Computed values

| Crystal | Symmetry | System | Theory | Remark | Result |
|---|---|---|---|---|---|
| D0a Cu₃Al | - | -2% biaxial strain parallel to (001) | EAM (force field) | doubtful: it relaxed to a cell whose proportions differ from the given one's by over 8% | volume 11.6 Å³ per atom |
| ordered In₀.₄Ga₀.₆P | R3m, rhombohedral | -2.25% biaxial strain parallel to (0001) | DFT (PBEsol) | - | strain normal to the (0001) plane 1.209 % |
| Pb₃Ti₂SnO₉ | P4mm, tetragonal | +1.5% biaxial strain parallel to (001) | DFT (PBEsol) | - | volume 12.9 Å³ per atom |
| TiTaNi₂Si₄ | P2/m, monoclinic | - | DFT (PBE) | - | mean distance from the Ta site to its 12 nearest neighbours 2.762 Å |
| Pb₂Bi | P6₃/mmc, hexagonal | - | r2SCAN meta-GGA | doubtful | density of states within about 0.2 eV of the Fermi level 0.489 states/eV per atom |
| NiZnGe₂ | P3̄m1, trigonal | - | DFT (PBEsol) | without LO-TO splitting | highest zone-center phonon frequency 269 cm⁻¹ |
| YNi2Al3 | P6/mmm | -3% biaxial strain in the (11-20) plane | DFT (PBEsol) | - | strain normal to the (11-20) plane 2.338 % |
| ordered NbW₀.₅Mo₁.₅ | Cmm2, orthorhombic | - | r2SCAN meta-GGA | - | calculated band gap 0.00 eV |
| Sc₂YAl₃N₆ | C2/m, monoclinic | - | PET-OMat-S (machine-learned potential) | - | lowest optical phonon at the zone centre (negative if imaginary) -192.9 cm⁻¹ |
| Ga₄PAs₂Sb | Pmm2, orthorhombic | - | PET-OMat-S (machine-learned potential) | - | shear modulus (Hill average) 36.88 GPa; Young's modulus (Hill average) 91.12 GPa; Poisson's ratio (Hill average) 0.235; Vickers hardness (empirical estimate) 5.570 GPa; longitudinal speed of sound in a polycrystal 4.646 km/s; transverse speed of sound in a polycrystal 2.734 km/s |
| BiPb₂TaO₆ | Fm3̄m, cubic | - | PET-OMat-S (machine-learned potential) | without LO-TO splitting | highest zone-center phonon frequency 793 cm⁻¹ |
| yttrium oxyselenide | I4/mmm, tetragonal | - | WC | doubtful: it includes the strain energy of another functional's geometry | formation energy -3.25 eV per atom |